First-principles data

crystal; system; theory; remark; result
hydroxylated monoclinic ZrO2(-111), with 4.5 bridging OH per nm²; reaction O-H* + Zr(NMe2)4 → O-Zr(NMe2)3* + HNMe2 (Zr(NMe2)4 = tetrakis(dimethylamido)zirconium), 1.33 nm² cell; r²SCAN+rVV10; "this method missed its lab check on barriers; a lower path may exist; includes a rearrangement of the surface"; ΔE‡ (from the adsorbed state) 0.49 eV
Si(111) covered by 1 ML H (one per top Si atom); etch step (*Si)3SiF + HF(g) + NH3(g) → (*Si)2SiF2 + *SiH + NH3(g) (HF breaking the Si-Si back bond, with NH3 as the proton's relay), A = 1.15 nm² per surface cell; ωB97M-V//r²SCAN+rVV10; "r2SCAN+rVV10 missed its lab check on barriers; a higher saddle may lie on the way; the saddle covers only a later part of the step"; "ΔE‡ relative to the adsorbed state 1.68 eV; saddle-point energy relative to the separated reactants 0.80 eV"
OH-covered a-SiO2 with 4.1 OH nm⁻²; "reaction O-H* + (O)2Si(OEt)2* → (O)3Si(OEt)* + EtOH (later ligand exchange; following O-H* + Si(OEt)4 → O-Si(OEt)3* + EtOH and then O-H* + O-Si(OEt)3* → (O)2Si(OEt)2* + EtOH; the grafted Si is bonded to two O of the surface), lateral cell area of 1.45 nm²"; RPBE//r²SCAN+rVV10; "r2SCAN+rVV10 missed its lab check on barriers; may be largely strain; one patch of a glass that a learned potential made"; "activation energy Ea 2.07 eV; reverse barrier from the adsorbed products 1.14 eV"
amorphous Al2O3 film surface with an areal OH density of 7.2/nm²; "reaction C3H7Cl2OSi* + H2 → C3H8Cl2OSi + H* at a full inhibitor layer of trichloro(propyl)silane (bound by Si(nPr)Cl3 + H* → SiC3H7Cl2* + HCl; 2.7 per nm²), slab cell with a surface area of 1.11 nm²"; ωB97M-V//r²SCAN+rVV10; "r2SCAN+rVV10 missed its lab check on layers' densities and losses; one patch of a glass that a learned potential made; the slab has a lower form"; "ΔE‡ (from the adsorbed state) 2.28 eV; ΔE‡ relative to the separated reactants 2.14 eV; reaction energy from the separated reactants to the adsorbed products 2.01 eV; reaction energy to the fully separated products, referenced to the separated reactants 2.51 eV; byproduct desorption energy, E_des 0.49 eV"
clean GaAs(110) surface; reaction P (adatom) + As (top layer) → P (top layer) + As (adatom) (an adatom's exchange into the top layer), lateral cell area of 1.35 nm²; r²SCAN+rVV10; "not checked against measurements; a lower path may exist"; "activation energy Ea 0.65 eV; barrier for the reverse reaction 0.70 eV"
NH2/NH-terminated amorphous Si3N4 (4.3 NH2/nm², 4.3 NH/nm²); "reaction [C2H3O2]* + Hf(OiPr)4 → OiPr* + [C2H3O2]Hf(OiPr)3 (Hf(OiPr)4 = tetraisopropoxohafnium) at a full inhibitor layer of acetic acid (bound by AcOH + NH2* → C2H3O2* + NH3; 4.3 per nm²), slab cell with a surface area of 1.16 nm²"; HSE06-D3(BJ)//r²SCAN+rVV10; "not checked against measurements; crowded by its periodic images; its edge-sharing tetrahedra may be unusually reactive; one patch of a glass that a learned potential made; the slab has a lower form"; ΔE‡ (from the adsorbed state) 2.53 eV
amorphous Ta2O5 with 4.7 OH per nm², carrying the product of MoCl5 → MoCl4* + Cl* (with one of the surface's O pulled off it and onto the Mo in the product's settled form); reaction MoOCl4* + H2 → MoHOCl3* + HCl, 1.27 nm² cell; HSE06-D3(BJ)//r²SCAN+rVV10; "not checked against measurements; one patch of a glass that a learned potential made; the precursor's own reaction is doubtful; the reference surface relaxed to a lower form; the slab has a lower form"; "ΔE‡ (from the adsorbed state) 1.24 eV; ΔE‡ relative to the separated reactants 1.10 eV; reaction energy from the separated reactants to the adsorbed products 0.71 eV; reaction energy to the fully separated products, referenced to the separated reactants 1.14 eV; byproduct desorption energy, E_des 0.43 eV"
hydrogen-terminated (100) surface of Si0.5Ge0.5 (2×1 reconstruction, one H per dimer atom); reaction Si-H* + ZnEt2 → Si-ZnEt* + C2H6 (ligand exchange on a hydrogen-ended surface), lateral cell area of 1.22 nm²; HSE06-D3(BJ)//r²SCAN+rVV10; "not checked against measurements; one random arrangement of the alloy"; "transition-state energy relative to the adsorbed state 1.37 eV; ΔETS with reactants at infinite separation as reference 0.71 eV; reverse barrier from the adsorbed products 2.23 eV; max(Ej − Ei) over all states i and later states j of the reaction path, including the desorbed state 1.37 eV"
bare TiN(100); "reaction Ru(EtCp)(dmpd) → Ru(dmpd)* + EtCp* (Ru(EtCp)(dmpd) = (2,4-dimethylpentadienyl)(ethylcyclopentadienyl)ruthenium) at a full inhibitor layer of trimethoxy(propyl)silane (bound by Si(nPr)(OMe)3 → SiC5H13O2* + CH3O*; 1.7 per nm²), 1.78 nm² cell"; r²SCAN+rVV10; "not checked against measurements; from a constrained structure, not a true saddle; its electronic state is in doubt"; ΔE‡ (from the adsorbed state) 3.26 eV
amorphous TiO2 with 4.1 OH per nm²; reaction Hf(OtBu)4 → Hf(OtBu)3* + OtBu* (Hf(OtBu)4 = tetrakis(tert-butoxo)hafnium), 1.46 nm² cell; optB88-vdW//r²SCAN+rVV10; "r2SCAN+rVV10 missed its lab check on barriers; crowded by its periodic images; one patch of a glass that a learned potential made"; "ΔE‡ (from the adsorbed state) 0.34 eV; ΔE‡ relative to the separated reactants -2.32 eV"
model Ru native oxide: disordered RuO2 overlayer on Ru(0001), 3.8 OH per nm²; "reaction Ru(tmm)(CO)3 → C7H5O3Ru* + H* (by C-H scission; Ru(tmm)(CO)3 = tricarbonyl(trimethylenemethane)ruthenium), slab cell with a surface area of 1.57 nm²"; optB88-vdW//r²SCAN+rVV10; "r2SCAN+rVV10 missed its lab check on barriers; includes a change of the surface's moments; its electronic state is in doubt; one patch of a glass that a learned potential made; the adsorbed molecule has a nearly broken bond"; ΔE‡ (from the adsorbed state) 1.26 eV
hydroxylated monoclinic HfO2(-111), with 2.3 terminal OH and 2.3 bridging OH per nm²; reaction O-H* + TiCl4 → O-TiCl3* + HCl (first ligand exchange), 1.31 nm² cell; RPBE//r²SCAN+rVV10; "r2SCAN+rVV10 missed its lab check on barriers; a lower path may exist"; "transition-state energy relative to the adsorbed state 0.63 eV; ΔETS with reactants at infinite separation as reference 0.50 eV; reverse barrier from the adsorbed products 0.83 eV"
(110) facet of ZnF2; ligand transfer F* + TiCl4 → Cl* + TiFCl3, which hands Cl to a top Zn atom (originally bonded to 5 F), A = 1.65 nm² per surface cell; rev-vdW-DF2//r²SCAN+rVV10; "r2SCAN+rVV10 missed its lab check on barriers; a lower path may exist; the saddle may be that of another motion"; "E_act relative to an intermediate state 1.21 eV; saddle-point energy relative to the separated reactants -0.44 eV; backward barrier from an intermediate 0.94 eV; largest cumulative energy rise from any state to a later one on the reaction and desorption pathway 1.24 eV"
Cu2O(100) with 5.6 bridging OH per nm² (a model of copper's native oxide); reaction butanal → C4H7O* + H* (by C-H scission), 1.43 nm² cell; HSE06-D3(BJ)//r²SCAN+rVV10; r2SCAN+rVV10 missed its lab check on barriers; "ΔE‡ (from the adsorbed state) 1.70 eV; ΔE‡ relative to the separated reactants 0.94 eV"
bare Mo(110) surface; "reaction C2H5S* → C2H4 + SH* at a full inhibitor layer of ethanethiol (bound by EtSH → C2H5S* + ½ H2; 5.9 per nm²), slab cell with a surface area of 1.54 nm²"; RPBE//r²SCAN+rVV10; r2SCAN+rVV10 missed its lab check on layers' densities and losses; "reaction barrier 1.24 eV; reaction energy with products adsorbed 0.84 eV; energy change of reaction, with the gaseous product released from the surface 0.69 eV; byproduct desorption energy, E_des -0.15 eV"
bare (001) face of tetragonal-phase SrTiO3, terminated by a SrO plane; "etch step *Sr + *OH + HBr(g) → *Sr-Br + H2O(g) (HBr turning OH into H2O, with its Br going to Sr; once the site has reacted with 1 HBr), A = 1.21 nm² per surface cell"; HSE06-D3(BJ)//r²SCAN+rVV10; "not checked against measurements; a barrierless path may exist; a higher saddle may lie on the way; no saddle was found"; forward activation energy, relative to the initial state (IS) 1.07 eV